Simulation summary

[TM] Co4AlTa (F-43m), on the lattice of TaNiCo4: average DOS within approximately ±0.2 eV of the Fermi level = 1.212 states/eV per atom
[optPBE-vdW] Sn3SeS5 (R3): E_form = -0.5 eV per atom
[Stillinger-Weber (force field)] CdHgZn2Se4 (Cm), -1% uniaxial strain along [100]: lowest q = 0 optical phonon frequency ν_opt (minus sign if imaginary) = 60.21 1/cm
[PET-OMat-S (machine-learned potential)] AlGaPN (P3m1): lowest q = 0 optical phonon frequency ν_opt (minus sign if imaginary) = 108.7 1/cm
[PBEsol] MgCdBaTe3 (Cmcm): E_form = -0.9 eV per atom
[PBEsol] CoCu2In2 (P3m1), at 4 GPa (remark: doubtful): total magnetic moment per atom = 0.1 μB/atom
[r²SCAN] PbAg2I4 (C2/m): E_form = -0.6 eV per atom
[PBEsol] Ga6Sr4O12Te (I-43m) (remark: without LO-TO splitting): highest optical phonon frequency at Γ = 792 1/cm
[BEEF-vdW] W8TiTa (P-1): average DOS within approximately ±0.2 eV of the Fermi level = 0.480 states/eV per atom
[MEAM (force field)] FeMn (Pmmn): cell volume per atom = 12 A^3/atom
[r2SCAN+D3(BJ)-ATM] GaNa3P2O8 (C2/m): direction-averaged optical dielectric constant = 2.625, long-wavelength refractive index n_∞ averaged over polarisation directions = 1.620
[PBEsol] La3KCs2Te5Se (P1): direction-averaged optical dielectric constant = 6.206, long-wavelength refractive index n_∞ averaged over polarisation directions = 2.491
[r²SCAN] AlGaBa2 (R3m) (remark: doubtful): average DOS within approximately ±0.2 eV of the Fermi level = 0.462 states/eV per atom, Fermi velocity averaged over the Fermi surface = 2.584 10⁵ m/s
[MACE-MPA-0 (machine-learned potential)] LaCa (P4/nmm): cell volume per atom = 40 A^3/atom
[HSE06] Cd2Mg2Cs4AsP3 (Fmm2): enthalpy of mixing ΔH_mix from the P-4m2 end members Cs2MgCdP2 and Cs2MgCdAs2 = 1.737 meV/atom
[HSE06] Sc4HgAs4Se (R3m): crystallographic density D_x = 4.410 g/cm³, avg. NN distance r_NN = 2.613 Å, lattice parameter a = 4.342 Å, cell length c = 52.50 Å, average Sc-site bond length (4 nearest neighbors) = 2.637 Å
[PBEsol+DMFT] T′-La2CuO4 (I4/mmm): maximum long-time d-shell magnetic moment in the paramagnetic phase = 0.154 μB, maximum instantaneous local moment of a d shell = 0.729 μB, QP mass enhancement = 1.463
[r²SCAN] GaAlIn2As2Sb2 (Pm): lattice parameter a = 6.115 Å, unit-cell parameter b = 4.322 Å, cell length c = 8.672 Å, crystallographic density D_x = 5.215 g/cm³, avg. NN distance r_NN = 2.578 Å, β (conventional cell) = 90.00 deg
[HSE06] Ir2LaB2N (I4/mmm), +0.8% uniaxial strain along [001]: cell volume per atom = 13 A^3/atom
[r²SCAN] FeMgF6 (R-3), +0.8% biaxial strain in the (0001) plane: lowest q = 0 optical phonon frequency ν_opt (minus sign if imaginary) = -689.1 1/cm
[LDA] AlYF6 (Fm-3m): calculated smallest direct gap = 7.290 eV
[PBEsol] GaIr7 (Fm-3m): average DOS within approximately ±0.2 eV of the Fermi level = 0.813 states/eV per atom, VRH shear modulus G = 192.3 GPa, modulus of elasticity (Hill average) = 487.7 GPa, second-order elastic constant C11 = 534.8 GPa, second-order elastic constant C12 = 257.5 GPa, second-order elastic constant C44 = 239.5 GPa
[PET-MAD-S 1.6 (machine-learned potential)] In4Ga2P3Sb3 (Pmm2): E_form = -0.3 eV per atom
[PBEsol on HSE06 bands + SOC] InGa2P3 (P3m1): direction-averaged μ_e at room temperature = 2759 cm2/V·s, basal-plane electron mobility at room temperature = 2870 cm2/V·s, electron mobility parallel to c at room temperature = 2537 cm2/V·s, average electron mobility in the strained plane at room temperature = 2870 cm2/V·s, out-of-plane electron mobility at room temperature under in-plane strain = 2537 cm2/V·s, directionally averaged hole mobility at room temperature = 205.5 cm2/V·s
[WC] Ag2MgSiSe4 (I-4): cell volume per atom = 25 A^3/atom
[HSEsol] CsRb2BiF6 (R3): lowest q = 0 optical phonon frequency ν_opt (minus sign if imaginary) = 62.39 1/cm
[PET-OMAD-S (machine-learned potential)] Sc2InAlN4 (R-3m): E_form = -1.3 eV per atom
[rMS-RPBEl] Sn2SSeTe2 (P3m1): calculated VBM–CBM gap = 0.0 eV
[SG4] cubic YbCsCl3, +2.4% uniaxial strain along [110], other dimensions held (remark: without LO-TO splitting): highest optical phonon frequency at Γ = 231 1/cm
[HSE06] Au3Sr2Ge (R-3m), +0.75% biaxial strain in the (0001) plane: calculated VBM–CBM gap = 0.0 eV
[HSE06] CuAg4 (I4/mmm): cell volume per atom = 17 A^3/atom
[PET-OMat-S (machine-learned potential)] ZrCu2P2 (P-3m1), +1.5% uniaxial strain along [0001]: lowest q = 0 optical phonon frequency ν_opt (minus sign if imaginary) = 105.1 1/cm